HfTiN2S (space group I4mm), +1% biaxial strain in the (001) plane | LC-ωPBE+SOC | computed minimum vertical band gap: 6.449 eV | strain energy Es: 2.710 meV/atom | average in-plane stress (tensile positive): 2.399 GPa